| Formula | Symmetry | System | Functional | Remark | Result |
|---|---|---|---|---|---|
| argon–molybdenum neutral-atom pair in isolation | - | lowest state identified, spin-unrestricted SCF | scalar-relativistic r2SCAN | - | number of excess majority-spin electrons at a distance of 0.25 Å 4; number of excess majority-spin electrons at a distance of 0.3 Å 6; number of excess majority-spin electrons at a distance of 0.35 Å 2; number of excess majority-spin electrons at a distance of 0.4 Å 2; number of excess majority-spin electrons at a distance of 0.45 Å 2; number of excess majority-spin electrons at a distance of 0.5 Å 2 |
| amorphous SiO2 with 4.1×10¹⁴ OH/cm² | - | RuO4 adsorbed on a full inhibitor layer of HCOOH (bound by HCOOH + OH* → CHO2* + H2O; 4.1 per nm²), less one molecule per cell,, surface cell area 1.45 nm² | r2SCAN+rVV10 | not checked against measurements; one patch of a glass that a learned potential made; the slab has a lower form | molecular adsorption energy, E(surface + molecule) − E(surface) − E(molecule) -0.72 eV |
| gas-phase reaction [AlMe2I]2 → 2 AlMe2I | - | - | a collision-limit estimate on ωB97M-V//PBE0-D3(BJ) | not checked against measurements | log10 of an upper bound on the high-pressure rate constant in s⁻¹ at 200 °C 6.9; log10 of an upper bound on the high-pressure rate constant in s⁻¹ at 300 °C 9.0; log10 of an upper bound on the high-pressure rate constant in s⁻¹ at 400 °C 10.5 |
| amorphous In-Ga-Zn-O (In:Ga:Zn = 2:2:1) | - | In atom (bonded to 5 O; 2.70 Å from the defect) at interstitial H (charge -1; as a hydroxyl; nearest metals Ga at 2.3 Å, In at 2.7 Å, Ga at 2.9 Å, In at 2.9 Å and Ga at 2.9 Å) | DFT (r2SCAN) | such values missed their lab check, which had only other elements; a learned potential made the glass; metals trap two of the electrons, and in HSE06 such forms are almost never as stable as charge +1 | ¹¹⁵In C_Q -297 MHz; EFG tensor asymmetry 0.76 |
| sinoite (Si2N2O) | - | point defect Cr(Si), lowest-energy configuration for each charge state | DFT (r2SCAN) | the supercell may bias an open shell's anisotropy; not checked against measurements | strain derivative of the defect formation energy, dE_f/dε, for biaxial tension in the (001) plane, q = -1, EF at the VBM -181 meV/%; rate of change of formation energy with axial tensile strain, stress applied along [100] only, charge -1, electron chemical potential at the valence band maximum -105 meV/% |
| RuAl | Pm-3m | Cr on Al's site | DFT (r2SCAN) | it's magnetic in only some functionals; its electronic state is unsure | Ω_rel (supercell size: 216 sites) -1.8 Å3; separation between the defect atom and its nearest Ru neighbour 2.58 angstrom; Bader charge of the Cr defect atom 0.87 e; local magnetic moment of the Cr defect atom, positive when parallel to the cell's total moment 0.00 μB |
| amorphous In-Zn oxide (In:Zn = 1:2) | - | In atom (neighbours O at 2.05, 2.07, 2.15 and 2.18 Å; nearest metal In at 3.14 Å; 5.0 Å from the defect) at an O vacancy holding one H (charge 0; as H on metal; the missing O was bonded to 1 In and 2 Zn; nearest metals Zn at 1.8 Å, Zn at 2.0 Å, In at 2.1 Å, In at 3.2 Å and Zn at 3.3 Å) | HSE06 on r2SCAN geometries | not checked against measurements; a learned potential made the glass; it may ionize in a larger cell; this method's Ga and In couplings were 30 to 70% too small in two measured radicals; the isotropic part lacks core polarization; this form is never the stable one in HSE06 | ¹¹⁵In hyperfine tensor average (Axx + Ayy + Azz)/3 1510 MHz; ¹¹⁵In A-tensor principal value (smallest by absolute value) 1456 MHz; second-strongest principal hyperfine coupling to the indium-115 nucleus 1462 MHz; ¹¹⁵In A-tensor principal value (largest by absolute value) 1611 MHz |
| a shorted capacitor of polar (Pca21) Hf0.5Zr0.5O2 (001) between W(110) electrodes | - | 8 cation planes thick, ordered alloy, bcc W strained to fit the film, abrupt single-domain model, polarization counted from cubic fluorite, with 1/2 O removed and 1/2 F added for each outermost cation at its top interface, polarized toward the top interface, at the interface that the polarization points toward | r2SCAN+rVV10 | not checked against measurements | interface distance d from the film's terminal cations to the electrode's first atomic layer 2.57 angstrom; out-of-plane buckling of the electrode's atomic layer adjacent to the film 0.31 angstrom; Bader charge per unit area of the electrode half nearer the interface -1.42 e/nm²; average Bader charge of the film's outermost F atoms -0.81 e; average Bader charge of the film's outermost O atoms -1.26 e; largest outward offset of the film's F from its terminal cation layer 0.43 angstrom |
| gas-phase dissociative ionization e⁻ + Ir(MeCp)(cod) → Ir(cod) + MeCp⁺ + 2 e⁻ | - | cod: 1,5-cyclooctadiene | ωB97M-V//ωB97X-D3(BJ) | not checked against measurements; a ground state's spin is unsure | reaction threshold energy from thermochemistry at 0 K 13.06 eV |
| Aurivillius-phase SrBi2Ta2O9 | Cmc21 | K on Bi's site | DD-RSH-CAM | this charge state isn't settled | shortest K–O bond length, q = +4 2.64 angstrom; distance of the K atom from the lattice site, charge +4 0.75 angstrom; shortest K–O bond length, q = +3 2.59 angstrom; distance of the K atom from the lattice site, charge +3 1.02 angstrom; shortest K–O bond length, q = +2 2.64 angstrom; distance of the K atom from the lattice site, charge +2 1.20 angstrom |
| amorphous In-Ga-Zn oxide (In:Ga:Zn = 3:1:2) | - | O atom (bonded to 1 In, 1 Ga and 2 Zn at 1.89 to 2.14 Å), defect-free, quenched sample 5 | DFT (r2SCAN) | such values missed their lab check; a learned potential made the glass | ¹⁷O quadrupolar coupling constant C_Q 2.71 MHz; EFG tensor asymmetry 0.63 |
| amorphous In-Ga-Zn-O (In:Ga:Zn = 1:3:6) | - | O atom (bonded to 1 In and 2 Ga; 3.38 Å from the defect) at an O vacancy (charge +2; the missing O was bonded to 1 Ga and 3 Zn; nearest metals Zn at 2.1 Å, Zn at 2.4 Å, Ga at 2.5 Å, Ga at 2.9 Å and Zn at 3.2 Å) | DFT (r2SCAN) | not checked against measurements; a learned potential made the glass; the structure isn't a minimum in HSE06; includes a lasting rearrangement of the glass; without the cell's charged background, about 0.2 eV higher per unit of positive charge; with the core hole its sign may differ | initial-state ΔBE(O 1s) vs. the O mean in the defect-free film 0.38 eV; ΔEB(O 1s, initial state) with respect to the same site in the defect-free cell -0.17 eV |